Simulation summary

At the MGGAC level, the neutral O_{i} defect in NaTi2Cl6 [P-31m, trigonal] (27 atoms per supercell) shows a total spin moment m_s of the cell of 6.999 μB and a maximum site-projected spin moment of 1.291 μB.
According to DFT (PBEsol), Al substituting for C in 3R β-CuCNS [R3m] (1 in 13) has a total spin moment m_s of the cell of 1 μB and a maximum site-projected spin moment of 0.390 μB.
According to r2SCAN meta-GGA, Ca substituting for Y (site 1 of 4) in Y4Al4O11 [Pm] (1 in 8) (remark: doubtful) has a total spin moment m_s of the cell of 1 μB.
At the DFT-LDA level, the N_{O} defect (2-fold site) in H8CdCuO4Cl4 [P-1, triclinic] (sublattice concentration 1/8) shows a total spin moment m_s of the cell of 1 μB and a maximum site-projected spin moment of 0.521 μB.
At the r2SCAN meta-GGA level, the Zn_{Mn} defect in HfMn4Al [F-43m, cubic] (sublattice concentration 1/16) (remark: doubtful: two programs disagree under PBEsol) shows a total spin moment m_s of the cell of 47.29 μB.
At the r2SCAN meta-GGA level, Pb substituting for In in In2MnZr2S6 [C2/m] (1 in 6) (remark: not the ground state) shows a total spin moment m_s of the cell of 14.01 μB and a maximum site-projected spin moment of 4.402 μB.
According to r2SCAN+rVV10, the In_{Zn} defect in MnZnTi2O6 [R3, rhombohedral] (sublattice concentration 1/4) (remark: doubtful: the run may have ended in a false, metastable or unconverged electronic or spin state) has a total spin moment m_s of the cell of 21 μB.
At the DFT (PBEsol) level, the Mn_{Mo} defect in β-MoSi2 [P6222, hexagonal] (sublattice concentration 1/9) shows a total spin moment m_s of the cell of 1 μB and a maximum site-projected spin moment of 0.996 μB.
At the DFT (PBEsol) level, the Mn_{Fe} defect in FeAsO4 [P-1, triclinic] (sublattice concentration 1/10) shows a total spin moment m_s of the cell of 1 μB and a maximum site-projected spin moment of 3.739 μB.
At the DFT (PBEsol) level, the Ag_{Zn} defect in Sr2ZnTeO6 [C2/m, monoclinic] (sublattice concentration 1/4) shows a total spin moment m_s of the cell of 1 μB and a maximum site-projected spin moment of 0.423 μB.
According to PBEsol+SOC, the Pt_{Si} defect in orthorhombic MgSiN2 (sublattice concentration 1/8) has a total spin moment m_s of the cell of 1.942 μB, a maximum site-projected spin moment of 0.756 μB and a highest atom-resolved orbital moment m_L in absolute value of 0.222 μB.
According to DFT-LDA, the neutral As_{i} defect in Sr2AsCl [R-3m, rhombohedral] (28 atoms per supercell) has a total spin moment m_s of the cell of 1 μB and a maximum site-projected spin moment of 0.330 μB.